r²SCAN+rVV10 predicts that the (110) surface of Be2Sn2AsP3 (C2) has a specific surface energy of 1.16 J m-2. r²SCAN+rVV10 gives Ca$_{2}$TeCl$_{2}$ (P-3m1) a crystal density of 3.35 g/cm^3, an energy relative to competing phases of 31 meV atom⁻¹ and a cohesive energy of the solid of 4.34 eV atom⁻¹.